Computed values

K$_6$Pt$_3$Ge$_2$C$_{16}$N$_{18}$ (P1), dopants on mutually distant sites
functional: HSE06
shortest distance between the two Ge atoms: 3.182 Å

WPt$_3$ (Pmmn)
functional: HSEsol+SOC
theoretical band gap: 0.00 eV

SnAs (R3m), isolated sheet, thickness of 2 layers
functional: rVV10
theoretical band gap: 0.28 eV

Ca$_2$Mg$_2$Cu, slab model of the (11$\bar{2}$0) surface, slab thickness of about 8 Å, surface indexed in the ordered cell
functional: AM05
work function: 2.41 eV

Sr$_2$Bi$_2$O$_5$ (Pnma), cadmium incorporated on the bismuth sublattice (CdBi) (site 2 of 2), 1 out of 8
functional: r2SCAN
substitution energy: 2.44 eV

ZrTi$_3$Ru$_2$ (P4/mmm), tungsten incorporated on the titanium sublattice (WTi) (13-fold site), 1 out of 12
functional: MS-B86bl
remark: doubtful: it includes the strain energy of another functional's geometry
substitution energy: 0.96 eV

Ru$_3$Cu$_8$ (C2/m), cobalt incorporated on the ruthenium sublattice (CoRu) (next to 11 Cu and 1 Ru), 1 out of 9
functional: PBEsol
density of states within about 0.4 eV of the Fermi level: 1.001 states/eV per atom
spin polarisation near the Fermi level: -7.44 %
net spin moment of the cell: 3.227 μB
largest spin moment on one atom: 1.512 μB

La$_2$PdZn$_4$Ga$_3$ (P$\bar{4}$m2), neutral palladium on the zinc site (PdZn) (site 3 of 3), 30-atom supercell
functional: r2SCAN
density of states within about 0.4 eV of the Fermi level: 0.419 states/eV per atom

Zr2CN (P3m1), neutral Zr vacancy (site 3 of 6), 36-atom cell
functional: PBEsol
density of states within about 0.4 eV of the Fermi level: 0.229 states/eV per atom

Mg3Cd2Zn2O7 (Cm), neutral Cd-on-Zn antisite (site 2 of 2), 42-atom cell, from the pure elements
functional: MACE-MPA-0 (machine-learned potential)
formation energy: 1.00 eV

ZrNbMoN3 (P-3m1), neutral Mo-on-Nb antisite, 48-atom cell
functional: SG4
density of states within about 0.4 eV of the Fermi level: 0.408 states/eV per atom

In$_2$Al$_3$P$_5$(11$\bar{2}$0) slab (R3m), 4.0 Å thin film
functional: PBEsol
mean distance to the nearest neighbour: 2.355 Å
distance between the film's outermost nuclei: 2.731 Å
shortest distance between two atoms: 2.292 Å

TiRh$_4$Zn$_2$Al (P4/mmm), hafnium incorporated on the titanium sublattice (HfTi), 1 out of 4
functional: PBEsol
substitution energy: -0.12 eV

Mg$_7$TiH$_{16}$ (Fm$\bar{3}$m), neutral magnesium self-interstitial (Mg$_{\mathrm{i}}$), 24-site supercell, all Δμ = 0 relative to the elemental phases
functional: PBEsol
formation energy: 2.66 eV

YScSe$_2$(10$\bar{1}$0) slab (P$\bar{3}$m1), 9.9 Å thin film
functional: MS-PBEl
surface energy: 0.68 J/m2

K4Cu2AsSb (Amm2), neutral K vacancy (site 2 of 2), 32-atom cell
functional: r2SCAN
mean outward shift of the defect site's first shell of neighbours: -0.059 Å
largest shift of a host atom: 0.499 Å

In$_6$N$_3$PAs$_2$(10$\bar{1}$0) slab (P31m), 5.8 Å thin film
functional: SevenNet-l3i5 (machine-learned potential)
surface energy: 0.40 J/m2

Au$_3$Cu$_8$ (C2/m)
functional: PBEsol
density of states within about 0.4 eV of the Fermi level: 0.302 states/eV per atom

SrMn$_2$C$_2$(100) slab (I4/mmm), 5.3 Å thin film
functional: r2SCAN
remark: doubtful
surface energy: 1.79 J/m2

Ti$_3$WIr$_2$, slab model of the (110) surface, approximately 9 Å thick, {110} in cubic notation
functional: HSE06
theoretical band gap: 0.00 eV

RbO8 (C2/m), (100) surface, 14.0 Å film
functional: TM
remark: doubtful: it includes the strain energy of another functional's geometry
surface energy: 0.13 J/m2

SrAgO$_2$ (P4/mmm)
functional: BEEF-vdW
volume: 15.7 Å³/atom

BiAsS$_3$(010) slab (Pnma), 5.7 Å thin film
functional: r2SCAN
theoretical smallest direct gap: 1.320 eV

Sn6Ge3Si (Cm), neutral Sn vacancy (site 3 of 6), 30-atom cell
functional: r2SCAN
mean outward shift of the defect site's first shell of neighbours: -0.532 Å
largest shift of a host atom: 0.645 Å

PdNiSn2 (P-3m1), (11-20) surface, 8.0 Å film
functional: r2SCAN
density of states within about 0.2 eV of the Fermi level: 0.599 states/eV per atom

Fe2Co2Ni (I4mm), (110) surface, 5.2 Å film
functional: r2SCAN
mean distance to the nearest neighbour: 2.451 Å
distance between the film's outermost nuclei: 3.577 Å
shortest distance between two atoms: 2.417 Å

Zr$_4$NS(100) slab (I4$_1$md), 7.9 Å thin film
functional: HSE06
theoretical band gap: 0.00 eV

Mg$_6$NiO$_8$ (Fm$\bar{3}$m)
functional: PBEsol+U
shear modulus (Hill average): 110.7 GPa
Young's modulus (Hill average): 266.9 GPa
elastic constant C11: 289.9 GPa
elastic constant C12: 81.79 GPa
elastic constant C44: 115.4 GPa
Poisson's ratio (Hill average): 0.206

VCo$_2$NiSi$_5$(11$\bar{2}$0) slab (P3m1), 7.5 Å thin film
functional: vdW-DF-C09
remark: doubtful: it includes the strain energy of another functional's geometry
surface energy: 2.37 J/m2

kotulskite (PdTe) (P63/mmc), (11-20) surface, 8.3 Å film
functional: LDA
density of states within about 0.2 eV of the Fermi level: 0.528 states/eV per atom

Al$_5$NP$_4$ (I$\bar{4}$)
functional: r2SCAN
formation energy: -0.84 eV/atom

RuCd$_6$ (Fm$\bar{3}$m)
functional: optB88-vdW
density of states within about 0.4 eV of the Fermi level: 0.434 states/eV per atom